Computed values

reaction ZrCl<sub>3</sub>* → ZrCl<sub>2</sub>* + Cl* on Al-terminated D023-ZrAl<sub>3</sub>(110) by rev-vdW-DF2 → zirconium-chlorine distance in the activated complex (bond being broken) 3.37 angstrom, rigid-slab imaginary frequency at the first-order saddle point, given as a positive number 90 cm-1, net QTAIM charge on the adsorbate in the transition state -1.16 e, zero-point energy correction to the forward activation energy -0.01 eV